Compound; Symmetry; System; Functional; Remark; Result
PdPt₂Ta; Pmmn, #59; (100)-oriented surface, 13.6 Å film; HSE06; -; computed band gap 0.00 eV
ordered Mg₀.₅Cd₀.₂₅Zn₀.₂₅S₀.₇₅Te₀.₂₅; Pm, #6; -; PBEsol; -; formation energy -0.94 eV/atom
Hf₂Sb; I4/mmm, #139; (001)-oriented surface, 14.2 Å film; PBEsol; -; density of states within about 0.2 eV of the Fermi level 1.189 states/eV per atom
RhNaRb₂F₆; Fm3̄m, #225; (110)-oriented surface, 9.0 Å film; r2SCAN+D3(BJ); -; surface energy 0.65 J/m2
In₇Mg₂; P3̄1m, #162; (0001)-oriented surface, 14.6 Å film; PBEsol; -; surface energy 0.56 J/m2
W₇V₂; P3̄m1, #164; (101̄0)-oriented surface, 7.6 Å film; PBEsol; -; surface energy 3.78 J/m2
ordered GeSe₀.₇₅Te₀.₂₅; P2₁/m, #11; two-dimensional crystal, 2 layers; HSE12s; -; computed band gap 1.47 eV
AlRh₂Mn; Fm3̄m, #225; -; PBEsol; -; net magnetic moment 1.02 μB/atom
Ag6Cu5Al; Amm2; neutral Ag vacancy (next to 6 Ag and 6 Cu), 36-atom cell, from the pure elements; OFR2; doubtful: it includes the strain energy of another functional's geometry; formation energy 1.03 eV
In2GaTe3; P-3m1; neutral In interstitial, 24-atom cell; r²SCAN; -; density of states within about 0.4 eV of the Fermi level 0.403 states/eV per atom
BaScB2O6; R-3; neutral Ba vacancy, 40-atom cell, from the pure elements; SCAN+rVV10; doubtful: it includes the strain energy of another functional's geometry; formation energy 11.59 eV
TaNb2W8; C2/m; (100) surface, 7.8 Å film; r2SCAN+rVV10; -; computed band gap 0.00 eV
Ti2Ru3IrAl2; P4/mmm; Co substituting for Ru (next to 4 Al and 4 Ti), 1 in 12; N12; -; density of states within about 0.4 eV of the Fermi level 0.309 states/eV per atom
stannite HgCu₂GeTe₄; I4̄2m, #121; -; PET-OMat-S (machine-learned potential); -; formation energy -0.13 eV/atom
ordered BeGeP₀.₅As₁.₅; C2, #5; indium incorporated on the germanium sublattice (InGe), 8.33% In; r²SCAN; -; "lattice constant a 12.01 Å; lattice constant b 5.362 Å; lattice constant c 5.365 Å; mean distance from the doped site to its 4 nearest neighbours 2.557 Å; change in volume per atom 0.918 %"
Sn₂RhNiLa; P4/nmm, #129; -; r2SCAN+rVV10; -; density of states within about 0.4 eV of the Fermi level 0.517 states/eV per atom
Au₃LaGe; P1, #1; -; optPBE-vdW; -; density of states within about 0.4 eV of the Fermi level 0.444 states/eV per atom
CsCO₃; R3̄c, #167; (112̄0)-oriented surface, 5.9 Å film; PBEsol+D3; -; work function 5.38 eV
La5In3; I4/mcm; (100) surface, 12.7 Å film; HSE06; -; work function 3.29 eV
Ge5Si7; P2; Bi substituting for Ge (site 1 of 3), 1 in 10; AM05; -; computed gap between filled and empty levels 0.000 eV
ZnPtSr; P4/nmm, #129; (100)-oriented surface, 6.5 Å film; r2SCAN+SOC; -; work function 3.31 eV
FeMn₃Hf₂; R3̄m, #166; neutral hafnium on the iron site (HfFe), 24-atom cell; r²SCAN; -; "mean outward shift of the defect site's first shell of neighbours 0.083 Å; largest shift of a host atom 0.085 Å"
M-type gadolinium tantalate; C2/c, #15; (010)-oriented surface, 16.5 Å film; r²SCAN; -; surface energy 1.43 J/m2
Mo₄WSi₃; I4/mcm, #140; -; PET-OMat-S (machine-learned potential); -; lowest optical phonon at the zone centre (negative if imaginary) 103.7 cm⁻¹
CuSc₃; Pnma, #62; (100)-oriented surface, 9.2 Å film; PBEsol; -; work function 2.62 eV
CaMgPt2Al2; P-3m1; -; r²SCAN; doubtful; density of states within about 0.4 eV of the Fermi level 0.361 states/eV per atom
PtLa; -; (110)-oriented film, about 13 Å thick, with Sc for the outermost La; PBEsol; -; work function 4.06 eV
ordered Mo₀.₇₅W₀.₂₅Pt; Fmm2, #42; -; AM05; doubtful: it includes the strain energy of another functional's geometry; formation energy -0.33 eV/atom
Ag₂MgGeS₄; Pmn2₁, #31; tin incorporated on the germanium sublattice (SnGe), 1 in 4; r2SCAN0; -; "computed widest gap near the Fermi level 3.150 eV; computed gap between filled and empty levels 3.150 eV"
HfTi2GeO8; Pm; neutral Ge interstitial, 24-atom cell; PBEsol; -; "computed widest gap near the Fermi level 1.694 eV; computed gap between filled and empty levels 1.694 eV"
Al₃Au₂IrHf₃; P6̄2m, #189; (101̄0)-oriented surface, 11.6 Å film; HISS; -; work function 3.70 eV
Pd4NiCu3; P4/mmm; neutral Cu vacancy (site 3 of 3), 32-atom cell; r²SCAN; -; "density of states within about 0.4 eV of the Fermi level 0.702 states/eV per atom; spin polarisation near the Fermi level -31.87 %; net spin moment of the cell 6.671 μB; largest spin moment on one atom 1.224 μB"